{"formula": "RbAu(110) (Pm-3m) with a Si(111) (Fd-3m) overlayer", "xc": "r2SCAN+rVV10", "shortest distance across [Å]": 2.40}
{"formula": "InGaN2(100) (Pmc21) [wurtzite (11-20)] with an Y3Ge4(001) (Cmcm) overlayer", "xc": "r2SCAN+rVV10", "shortest distance across [Å]": 1.93, "interface dipole [eV]": 0.220}
{"formula": "YIr2(111) (Fd-3m) with a Na(110) (Im-3m) overlayer", "xc": "r2SCAN+rVV10", "shortest distance across [Å]": 2.90}
{"formula": "ZrO2(110) (P21/c) with an YSi2(101) (I41/amd) overlayer", "xc": "r2SCAN+rVV10", "shortest distance across [Å]": 2.17, "interface dipole [eV]": 0.0687}